DFT results

## GeSe, two-dimensional crystal, uniaxially strained in-plane by +1%, normal to a shortest lattice vector
PBE results
ionization potential: 4.22 eV

## PbMgO2, two-dimensional crystal, biaxially strained in plane by +3%
rSCAN results
remark: doubtful
ionization potential: 4.86 eV